Simulation summary

The (110) surface plane of tetragonal Ir5MgMo4 (P4/mmm) (3.9 Å thick film) was studied in HSE03, where its electron work function equals 4.6 eV.
tetragonal CaCoGe2Pd (I-4m2) was studied in PET-OMat-S (machine-learned potential), where its incompressibility equals 83 GPa.
A neutral Cu interstitial in Au2SnSb2 (R-3m) (35-atom cell, from the pure elements) was studied in DFT (PBEsol) (remark: doubtful), where its ΔEf equals 0.4 eV.
The (110) surface plane of tetragonal CoFeNi3 (I4mm) (3.5 Å thick film) was studied in r2SCAN meta-GGA, where its avg. NN distance rNN equals 2.363 Å, its slab thickness d between the centres of the outermost atoms equals 2.018 Å and its separation of the closest pair of atoms equals 2.305 Å.
Within r2SCAN meta-GGA, Mo2P3As (Cm) is found to have an E_f of -0.5 eV/atom.
Within r2SCAN meta-GGA, Co replacing Ni in rhombohedral CCa2GeNi6 (R-3m) (on 1 of 24 sublattice sites) is found to have a substitutional energy of 0.6 eV.
The (110) surface of Sr2In3Bi2 (C2/m) (9.5 Å film) was studied in HSE12+SOC, where its electron work function equals 3.2 eV.
Within HSE03, Pd substituting for Zr in ZrNi2Si2 (I4/mmm) (1 in 5) is found to have an average DOS within approximately ±0.4 eV of the Fermi level of 0.413 states/eV per atom.
In substituting for Au in Au4Ag (C2/m) (1 in 24) was studied in HSE06 hybrid DFT, where its average DOS within approximately ±0.4 eV of the Fermi level equals 0.233 states/eV per atom.
Within r2SCAN meta-GGA, Co replacing Au in monoclinic Au4Ti (C2/m) (on 1 of 24 sublattice sites) is found to have a cell parameter a of 9.179 Å, a cell parameter along the b axis of 3.938 Å, a unit cell dimension c of 6.523 Å, an avg. dopant–NN distance (12 neighbors) of 2.815 Å and an atomic volume change ΔΩ/Ω0 of -1.344 %.
trigonal F9MnTi2 (P-3m1) was studied in r2SCAN meta-GGA, where its cell parameter a equals 5.580 Å and its unit cell dimension c equals 6.827 Å.
The (100) surface plane of orthorhombic BaClO2Sb (Cmcm) (11.6 Å thick film) was studied in sX-LDA, where its computed minimum direct energy gap equals 2.447 eV.
Within r2SCAN meta-GGA, monoclinic AgAs2La2O (C2/m) is found to have an E_f of -1.9 eV/atom.
SrCu3 (C2/m) was studied in BEEF-vdW, where its average DOS within approximately ±0.4 eV of the Fermi level equals 0.442 states/eV per atom.
Within DFT (PBEsol), orthorhombic FeMnNiPt6 (Fmm2) is found to have a ρ_calc of 17.71 g/cc, an avg. NN distance rNN of 2.587 Å, a cell parameter a of 3.852 Å, a cell parameter along the b axis of 11.24 Å, a unit cell dimension c of 11.60 Å and an average distance between Mn and its 12 nearest neighbours of 2.671 Å.
Within HSEsol, the (010) surface of NiCu2Sn4 (C2/m) (10.3 Å film) is found to have an average DOS within approximately ±0.2 eV of the Fermi level of 0.306 states/eV per atom.
Within DFT-LDA, the (100) surface of Ti2VSi2 (P4/mbm) (6.4 Å film) is found to have a computed bandgap energy of 0.0 eV.
PtNb2S4Se2 (C2/m) was studied in HSE06+D3(BJ), where its average DOS within approximately ±0.2 eV of the Fermi level equals 0.133 states/eV per atom.
monoclinic ClO2SbSr (P21/m) was studied in DFT (PBEsol), where its average electron effective mass equals 0.88 m0.
The (001) surface plane of tetragonal ordered Mg0.5Zn0.5O (I41/amd) (6.4 Å thick film) was studied in HSEsol, where its computed bandgap energy equals 2.8 eV. In experiments on Mg0.5Zn0.5O (alloy), the band gap is 4.5 eV (film).
Within r2SCAN meta-GGA, O replacing S (site 1 of 2) in rhombohedral S2Ta (R-3m) (on 1 of 16 sublattice sites) is found to have an average DOS within approximately ±0.4 eV of the Fermi level of 0.447 states/eV per atom.
Within r2SCAN meta-GGA, Se replacing S in NiAs-type STi (on 1 of 18 sublattice sites) is found to have an average DOS within approximately ±0.4 eV of the Fermi level of 0.621 states/eV per atom.
Within HSE03, the neutral Sc vacancy (site 1 of 2) in orthorhombic N4Sc3Ti (Cmmm) (32-atom supercell) is found to have an average DOS within approximately ±0.4 eV of the Fermi level of 0.096 states/eV per atom.
beta-GaS (P63/mmc) was studied in GW (G0W0@HSE06), where its computed largest eigenvalue gap in the neighborhood of the Fermi level equals 2.790 eV and its computed gap between the highest occupied and lowest unoccupied levels equals 2.790 eV. In experiments on it, the band gap is 2.5 eV.
Within MVS, the (001) surface of MgBi2O6 (P42/mnm) (14.7 Å film) is found to have a conduction band minimum below the vacuum level of 6.0 eV.
Within HSE06 hybrid DFT, the neutral S vacancy in hexagonal ordered ScTe0.5S0.5 (P63/mmc) (32-atom supercell) is found to have an average DOS within approximately ±0.4 eV of the Fermi level of 0.394 states/eV per atom.
Within r²SCAN+D3(BJ)-ATM, the (100) surface plane of tetragonal AlNaSe2 (I4/mcm) (15.1 Å thick film) is found to have a conduction band minimum below the vacuum level of 3.3 eV.
The (010) surface of Ge5S2Se2Te (Cm) (3.9 Å film) was studied in HSE06 hybrid DFT, where its E_vac − E_VBM equals 5.2 eV.
Within HSE06 hybrid DFT, a neutral Se-on-S antisite in K2Na2SSe (P4mm) (48-atom cell) (remark: doubtful: the result may have an error that comes from the set-up or the analysis) is found to have a mean outward NN displacement Δr around the defect of 0.058 Å.
Within r2SCAN meta-GGA, the (11-20) surface plane of rhombohedral Al3Co3Ni (R3m) (6.6 Å thick film) is found to have a net magnetic moment μ of 0.8 Bohr magnetons per atom.
tetragonal CoSb2Y (P4/nmm) was studied in HSE06 hybrid DFT, where its average DOS within approximately ±0.4 eV of the Fermi level equals 0.388 states/eV per atom, its spin polarisation near the Fermi level equals -39.82 % and its largest local spin magnetic moment μ_spin equals 1.789 Bohr magnetons.
Within DFT-LDA, triclinic As2ClCu2F9 (P1) (closely spaced impurity pair) (remark: not the ground state) is found to have a total spin magnetic moment of the cell of 0.000 Bohr magnetons and a largest local spin magnetic moment μ_spin of 0.000 Bohr magnetons.